| Compound | Symmetry | Case | Theory | Remark | Result |
|---|---|---|---|---|---|
| zinc-blende GaP | F-43m | vacancy of Ga, net spin 1 μB at charge -2 and 0 μB at charge -3 | HISS | - | mass-weighted structural difference ΔQ = (Σ mi ΔR_i²)^½ between charge states -2 and -3 2.88 amu^½ Å; maximum atomic displacement between charge states -2 and -3 0.27 Å |
| interstitial O near the interface of amorphous HfO2 on amorphous InGaZnO4 | - | 1.1 Å into the amorphous InGaZnO4 from interface 1, bonded to 1 Hf + 1 O + 1 Zn at charge +2, bonded to 2 In + 1 Zn at charge -2 | HSE06 | one site in one model; includes a wider rearrangement of the stack; the defect moves or rebonds away from this site; not converged with the cell's size; this method missed its lab check; includes rebonding | mass-weighted atomic displacement on charge capture or emission, ΔQ (+2/-1) 42.7 amu^½ Å |
| zinc-blende Si₀.₅Ge₀.₅ | F-43m, no. 216 | Ge-site vacancy neighboring H at an interstitial site, atomically ordered alloy, net magnetization 1 μB/cell (q = 0), 0 μB/cell (q = -1) | DD-r2SCAN | the same atoms are lower as another defect; the spin is unsure | mass-weighted structural difference ΔQ = (Σ mi ΔR_i²)^½ between charge states 0 and -1 5.44 amu^½ Å; maximum atomic displacement between charge states 0 and -1 0.51 Å |
| an O vacancy near the interface of amorphous SiO2 on β-Ga2O3(010) | - | 1.5 Å into the amorphous SiO2 from interface 1, at a site bonded to 2 Si | HSE06 | one site in one model; a metastable level; includes a wider rearrangement of the stack; this method missed its lab check; includes rebonding | mass-weighted atomic displacement on charge capture or emission, ΔQ (+1/0) 19.5 amu^½ Å |
| 4H-SiC | - | C-site B neighboring Si-site Mg, on the quasi-cubic site of C and the quasi-cubic site of Si, net spin 1 μB at charge -2 and 0 μB at charge -3 | HISS | the pair isn't bound at some charges | mass-weighted structural difference ΔQ = (Σ mi ΔR_i²)^½ between charge states -2 and -3 0.74 amu^½ Å; maximum atomic displacement between charge states -2 and -3 0.06 Å |
| baddeleyite-type HfO₂ | - | O-site C neighboring Hf-site Sn, on O bonded to 3 Hf at 2.08 Å on average, magnetization 0 μB per cell at charge +2 and 1 μB per cell at charge +1, not the lowest-energy form at charge +1 | r2SCAN | it has rearranged away from the named sites; one charge is never the lowest (negative U) | mass-weighted structural difference ΔQ = (Σ mi ΔR_i²)^½ between charge states +2 and +1 3.85 amu^½ Å; maximum atomic displacement between charge states +2 and +1 0.39 Å |
| wurtzite GaN | P6₃mc, no. 186 | Ga-site Mg neighboring Ga-site Zn, total spin moment of 1 μB in the -1 charge state and 0 μB in the -2 charge state | r2SCAN | the pair isn't bound at some charges | mass-weighted structural difference ΔQ = (Σ mi ΔR_i²)^½ between charge states -1 and -2 0.90 amu^½ Å; maximum atomic displacement between charge states -1 and -2 0.05 Å |
| Si_Hf near the a-HfO₂/a-In₃GaZn₂O₈ interface | - | d = 2.5 Å from interface 1 into a-HfO₂, local coordination 8 × O | HSE06 | one site in one model; a metastable level; involves a charge at which the stack's own anions bond to each other; this method missed its lab check; includes rebonding | mass-weighted atomic displacement on charge capture or emission, ΔQ (+2/+1) 14.3 amu^½ Å |
| rutile TiO₂ | P4₂/mnm, no. 136 | Ti-site Pd, total spin moment of 1 μB in the -1 charge state and 2 μB in the -2 charge state | HISS | depends on the cell's size | mass-weighted structural difference ΔQ = (Σ mi ΔR_i²)^½ between charge states -1 and -2 1.77 amu^½ Å; maximum atomic displacement between charge states -1 and -2 0.15 Å |
| sinoite (Si₂N₂O) | - | Si-site B, total spin moment of 2 μB in the +1 charge state and 1 μB in the 0 charge state | HISS | - | mass-weighted structural difference ΔQ = (Σ mi ΔR_i²)^½ between charge states +1 and 0 1.17 amu^½ Å; maximum atomic displacement between charge states +1 and 0 0.12 Å |
| low quartz (SiO₂) | - | O-site S neighboring Si-site Zr, spin state with total moment 1 μB for defect charge +3 and 0 μB for defect charge +2, metastable form of the defect at charge +3 | HISS | it has rearranged away from the named sites; an unsure charge correction | mass-weighted structural difference ΔQ = (Σ mi ΔR_i²)^½ between charge states +3 and +2 2.92 amu^½ Å; maximum atomic displacement between charge states +3 and +2 0.28 Å |
| indium gallium zinc oxide (InGaZnO₄) | P2/m, no. 10 | In-site Hf neighboring a Ga-site vacancy, ordered cation sublattice, on the In site of 6 O neighbours (2.19 Å mean bond length), net spin 0 μB at +2, 1 μB at +1, in metastable states at +2 and +1 | HSE06 | the same atoms are lower as another defect; the spin is unsure; may be a broken-symmetry spin state | mass-weighted structural difference ΔQ = (Σ mi ΔR_i²)^½ between charge states +2 and +1 3.65 amu^½ Å; maximum atomic displacement between charge states +2 and +1 0.25 Å |